1. Mn$_2$Rh$_3$Ge [P$\bar{3}$m1], at 6 GPa: PBEsol S-wave velocity of the polycrystalline material 3.175 km s⁻¹, Θ$_D$ (elastic) 448.6 K
2. MgAg2SnTe3Se [Ama2]: PET-OMat-S (machine-learned potential) S-wave velocity of the polycrystalline material 1.528 km s⁻¹, Θ$_D$ (elastic) 159.8 K
3. Sc2PSbO8 [Cmmm]: PBEsol S-wave velocity of the polycrystalline material 4.723 km s⁻¹, Θ$_D$ (elastic) 711.9 K
4. MgRh$_2$CoC [P4/mmm]: PBEsol S-wave velocity of the polycrystalline material 3.666 km s⁻¹, Θ$_D$ (elastic) 529.6 K
5. Ba2SrCdTe4 [Imma], Imma order with 62% unlike pairs: PET-OMat-S (machine-learned potential) S-wave velocity of the polycrystalline material 1.523 km s⁻¹, Θ$_D$ (elastic) 149.6 K
6. VCoGe [P6$_3$mc]: PBEsol S-wave velocity of the polycrystalline material 3.187 km s⁻¹, Θ$_D$ (elastic) 455.1 K
7. Fe$_7$Pt$_3$PdNi$_3$ [P4mm], on the lattice of Fe7Co3PdNi3: r2SCAN (remark: doubtful: it relaxed to a cell whose proportions differ from the given one's by over 8%) S-wave velocity of the polycrystalline material 2.156 km s⁻¹, Θ$_D$ (elastic) 319.7 K
8. Hf$_2$SnGeO$_8$ [Pmmm]: SevenNet-0 (machine-learned potential) S-wave velocity of the polycrystalline material 3.388 km s⁻¹, Θ$_D$ (elastic) 492.2 K
9. CoNiMn2 [P-6m2]: HSE06 S-wave velocity of the polycrystalline material 3.590 km s⁻¹, Θ$_D$ (elastic) 554.3 K
10. Ag3BiSe4 [Pc]: MACE-MPA-0 (machine-learned potential) S-wave velocity of the polycrystalline material 0.656 km s⁻¹, Θ$_D$ (elastic) 72.39 K
11. RhPdIn$_2$ [P4/mmm], started as P4/mmm (form 2): PBEsol S-wave velocity of the polycrystalline material 1.840 km s⁻¹, Θ$_D$ (elastic) 242.4 K
12. MnAl$_2$ [P4/mmm], on the lattice of MnGa2: r2SCAN S-wave velocity of the polycrystalline material 4.389 km s⁻¹, Θ$_D$ (elastic) 568.0 K